compound  symmetry  functional  remark  ΔEf [eV/atom]
Hf3Ta4C7  R-3m, No. 166  HSE06  doubtful: it includes the strain energy of another functional's geometry  -0.89